DFT results

formula	space group	case	functional	remark	E_form [eV]
MgVPBr	P4/mmm	point defect v_{P}^0, 32-atom cell, from the pure elements	DFT (PBE)	-	1.8
Ga4AsSb3	Amm2	neutral As-on-Sb antisite (site 2 of 2), 32-atom cell, from the pure elements	revTPSS	doubtful: it includes the strain energy of another functional's geometry	-0.2
AgO	P42/mmc	neutral H interstitial, 32-atom cell, O-rich	SevenNet-l3i5 (machine-learned potential)	-	1.8
TaNbP2 (tantalum niobium phosphide)	Cm	point defect H_{i}^0, 36-atom cell, from the pure elements	DFT (PBEsol)	-	-0.2
Pt7PdGeSi7	Pm	neutral Si vacancy (site 4 of 5), 32-atom cell, from the pure elements	DFT (r2SCAN)	-	0.7
Se	P3121	point defect Cu_{i}^0, 27-atom cell, from the pure elements	DFT-LDA	-	1.3
intermetallic AuCuSn2	P-6m2	point defect Au_{Sn}^0 (next to 3 Au and 3 Cu), 32-atom cell, from the pure elements	MACE-MPA-0 (machine-learned potential)	-	0.4
chalcopyrite CdSnAs2	I-42d	point defect V_{Cd}^0, 32-atom cell, from the pure elements	DFT (PBEsol)	-	2.0
Ga3Al3P2As4	P3m1	point defect V_{Ga}^0 (site 2 of 3), 36-atom cell, from the pure elements	PET-OMat-S (machine-learned potential)	-	3.1
Zr2GeSiO8	I-4	neutral Si-on-Zr antisite (site 2 of 2), 24-atom cell, from the pure elements	DFT (r2SCAN)	doubtful: it includes the strain energy of another functional's geometry	6.2
HgZn2Sn3P6 (mercury zinc tin phosphide)	P-4m2	point defect V_{Sn}^0 (site 2 of 2), 24-atom cell, from the pure elements	DFT (PBE)	-	4.3
C15b Laves phase CaMgNi4	-	point defect B_{i}^0, 24-atom cell, from the pure elements	PET-OMat-S (machine-learned potential)	-	0.8